Within HSE06, Zr3Co3Zn2Hg (Amm2) (remark: doubtful: the cell isn't fully relaxed) is found to have a formation energy per atom of -0.3 eV/atom.